First-principles data

Zn interstitial at the a-SiO₂/a-InGaZnO₄ interface, structural model 2, 0.7 Å from interface 1 in a-SiO₂, bonded to 4 O for q = +2 and to 4 O for q = 0 by HSE06 (remark: one site in one model; one charge is only metastable; includes a wider rearrangement of the stack; this method missed its lab check) => trap energy ET − EV for the +2/+1 transition, with respect to the a-InGaZnO₄ valence band 3.38 eV, depth of the (+2/+1) defect level below the conduction band edge of amorphous InGaZnO₄ -0.76 eV, trap energy ET − EV for the +2/+1 transition, with respect to the a-SiO₂ valence band 4.81 eV, depth of the (+2/+1) defect level below the conduction band edge of amorphous SiO₂ 2.66 eV, trap energy ET − EV for the +2/0 transition, with respect to the a-InGaZnO₄ valence band 2.69 eV, depth of the (+2/0) defect level below the conduction band edge of amorphous InGaZnO₄ -0.07 eV
Pt(111)/wz-Al₀.₆₇Sc₀.₃₃N(0001)/Pt(111) heterostructure under short-circuit conditions, 8 cation planes thick, ordered alloy with zigzag chains of the rarer cation, fcc Pt strained to fit the film, abrupt single-domain model, with Ru in place of the metal of the electrode's first plane at its top interface by spin-polarized r²SCAN+rVV10 on geometries relaxed without spin (remark: not checked against measurements; an electrode reconstructed) => energy difference between the two polarisation directions (upward minus downward) 1.40 J m⁻²
P21/c monoclinic phase of ZrO₂ with Ti dopants occupying 12.5% of cation sites, εxx = εyy = +2% referred to the polar phase's (001) plane, this phase's own lowest-energy orientation, one SQS realization, Zr₂₈Ti₄O₆₄ by HSE06 on r²SCAN+rVV10 geometries (remark: not checked against measurements) => calculated bandgap energy (counting any defect levels) 4.6 eV
freestanding (110)-oriented tetragonal ZrO₂ (P42/nmc) thin film with a thickness of 6 cation layers, hkl for a 3.6 × 3.6 × 5.2 Å cell, surface substitution of 1 × (2 N for 3 O) per 26 Å² cell per side by r²SCAN on r²SCAN+rVV10 geometries (remark: not checked against measurements; the bare film is only metastable; it may have no barrier to the lower form; only metastable) => substitution energy relative to the bare film per 3 O replaced with 2 N, with NH₃ as reactant and H₂O as product (negative if favourable) 4.894 eV
α-cristobalite SiO2(101) with 4.9 single silanols per nm², reaction O-Si(SiCl3)(OH)2* + H2O → O-Si(OH)3* + SiHCl3 (co-reactant's ligand exchange; following O-H* + Si2Cl6 → O-Si(SiCl3)Cl2* + HCl and then O-Si(SiCl3)Cl2* + H2O → O-Si(SiCl3)Cl(OH)* + HCl and then O-Si(SiCl3)Cl(OH)* + H2O → O-Si(SiCl3)(OH)2* + HCl; the grafted Si is bonded to one O of the surface; SiCl3 = trichlorosilyl), 1.63 nm² cell by r²SCAN+rVV10 => d(Si–O) of the new bond in the product 1.61 angstrom
Janus monolayer Si₂SeTe of SnS type with Si–Se in the top sublayer and Si–Te in the bottom sublayer, undistorted form, cell fixed to the polar phase by r2SCAN (remark: not checked against measurements; the gap closes away from the polar form, so it's sensitive to the k-mesh) => energy referenced to the polar state 837.11 meV per 4-atom cell
gas-phase oxidative-addition pathway from Ni(CO)₃ + PH₃ to NiH(PH₂)(CO)₃ by r²SCAN-D4//ωB97X-D3(BJ) (remark: the same calculation in ωB97M-V missed its lab check on transition metals' reaction enthalpies; a species has a lower, rearranged form) => ΔrH(298 K) 21.4 kJ/mol
a-Ga-Zn-O (cation ratio Ga:Zn = 1:1), O atom (neighbours Ga at 1.83 Å (which has 4 O), Zn at 1.96 Å (4 O), Zn at 2.10 Å (5 O), Zn at 2.19 Å (3 O); 2.8 Å from the defect) at interstitial H (charge -1; as H on metal; nearest metals Zn at 1.6 Å, Zn at 1.6 Å, Ga at 2.7 Å, Ga at 3.0 Å and Ga at 3.4 Å) by r2SCAN (remark: such values missed their lab check; a learned potential made the glass; usually not the lowest form at this charge; includes a lasting rearrangement of the glass) => ¹⁷O quadrupolar coupling constant C_Q 2.47 MHz, EFG asymmetry parameter η 0.61
bare Ge(100), with buckled dimers (p(2×2)), one impact of a neutral 50 eV Ar atom, incident along the normal, aimed at a point 0.1 Å from the middle of the widest gap between the top atoms, on a line that passes 1.88 Å from Ge 1.6 Å below the top and 0.26 Å from Ge 3.0 Å below the top, slab at 0 K, depths below the host's highest atom, negative above it by r²SCAN molecular dynamics (remark: one trajectory, not a mean) => potential energy gain after 650.5 fs 4.82 eV
gaseous MoCl5(thf)⁺, cation of: pentachloro(tetrahydrofuran)molybdenum by ωB97M-V//ωB97X-D3(BJ) => ground-state multiplicity 1
InP (space group P63mc), wurtzite structure, in tension along [2-1-10], other stresses relaxed by HSE06 on r²SCAN geometries (remark: on a coarse k-mesh that may miss the band edges) => Eg at σ_max(r2SCAN) 0.62 eV
gaseous HfCl3(NCO), name: trichloro(isocyanato)hafnium by G0W0@ωB97X-D3(BJ)//ωB97X-D3(BJ) (remark: not checked against measurements) => binding energy of the occupied level numbered 13 from the HOMO, degenerate sets counted once 34.6 eV